Simulation summary

Randomly placed Mg atoms on Al sites in IrAl in Pm-3m (6.1 per 100 lattice sites, or 12% of the Al sites) was studied in PBEsol, where its d<sub>min</sub>(Mg–Mg) equals 2.95 Å, its smallest separation between any magnesium atom and its nearest aluminum neighbour equals 2.96 Å, its smallest separation between any magnesium atom and its nearest iridium neighbour equals 2.58 Å, its d<sub>min</sub>(Al–Al) equals 2.98 Å, its smallest separation between any aluminum atom and its nearest iridium neighbour equals 2.52 Å and its d<sub>min</sub>(Ir–Ir) equals 2.90 Å.